Compound & Space group & Method & Remark & Mixing enthalpy with respect to I-4 Na2CuPS4 and I-4 Li2CuPS4 [meV/atom] \\
\hline
CuLiNaPS4 & I-4 & LDA & doubtful: the cell and its end members may not have kept one structure & -12.68 \\